[one-shot HSE06 on r²SCAN+rVV10 orbitals and geometries] isolated slab with 6 metal-atom layers built from bulk P21/c Hf0.5Zr0.5O2 in the (010) orientation, ordered in alternate Hf and Zr planes, both in-plane lattice constants strained by -3%, zero adsorbate coverage (remark: not checked against measurements; the k-mesh can miss a band edge): EA (bulk band edge, higher-vacuum-level surface) = 3.51 eV, bulk-based EA of the surface with the lower E_vac = 3.47 eV
[one-shot HSE06 on r²SCAN+rVV10 orbitals and geometries] a free-standing (101) film of 8 cation layers cut from polar orthorhombic (Pca21) ZrO2, polar axis c, with 3 H2O taken up on each face per 37 Å² cell (remark: not checked against measurements; it may have no barrier to the lower form; sensitive to the arrangement of H; only metastable; the k-mesh can miss a band edge): electron affinity E_vac − E_C (bulk E_C, surface with positive bound polarization charge) = 0.28 eV, χ (bulk CBM, P⁻ surface) = 2.77 eV
[one-shot HSE06 on r²SCAN+rVV10 orbitals and geometries] freestanding (110)-oriented tetragonal HfO2 (P42/nmc) thin film with a thickness of 6 cation layers, Miller indices referred to a 3.6 × 3.6 × 5.2 Å cell, under -1.5% biaxial strain, clean surfaces (remark: not checked against measurements; it may have no barrier to the lower form; only metastable; the k-mesh can miss a band edge): electron affinity measured from the bulk E_C to the mean of the two surface vacuum levels = 2.84 eV